Simulation summary

## Mo₃SeS₅, isolated sheet
WC results
remark: doubtful: it includes the strain energy of another functional's geometry
energy of mixing from MoS2 and MoSe2 as such sheets: -0.100 meV/atom

## molybdenum sulfide selenide, isolated sheet
PBE results
remark: doubtful: it includes the strain energy of another functional's geometry
energy of mixing from MoS2 and MoSe2 as such sheets: -2.098 meV/atom